* Pb5Ge11 (P3m1, #156): LDA bulk modulus 54 GPa
* wurtzite zinc monoselenide, initial structure: wurtzite: SevenNet-0+D3(BJ) (machine-learned potential) bulk modulus 64 GPa [measured: ZnSe (F-43m): bulk modulus 61.8 GPa]
* ScPb2TaO6 (Amm2, #38): PBEsol bulk modulus 120 GPa
* Mn2NiAuAs2 (R3m, #160): PET-OMat-S (machine-learned potential) bulk modulus 95 GPa